GGA-PBEsol predicts that CdSnSSe (R-3m) (with the lattice vectors of PbSnSSe) has a min. optical phonon freq. at Γ (imag. as negative) of -72.23 cm-1. r²SCAN gives ZnBiS2I (C2/m) an E_f of -0.6 eV atom⁻¹. HSE gives InAu2Sb (Pmmm) a computed band gap Eg of 0.0 eV. GGA-PBEsol gives GeO2 (I-4m2) a highest Γ-point phonon frequency of the simulation cell of 912.9 cm-1.